First-principles data

MgBeZn2Te4 [R3m], -2.4% biaxial strain in the (10-10) plane by DFT-PBEsol (remark: without LO-TO splitting) => highest zone-center phonon frequency 484 cm⁻¹
TlRb3Cl4 [I4/mmm] by DFT-HSE06 => calculated band gap 4.76 eV
In2S (diindium sulfide) [Cmcm] by DFT-r2SCAN (remark: without LO-TO splitting) => highest zone-center phonon frequency 163 cm⁻¹
zincblende Si0.5Ge0.5 [F-43m], -1% biaxial strain in the (110) plane by SevenNet-0 (machine-learned potential) => volume 21.7 Å³ per atom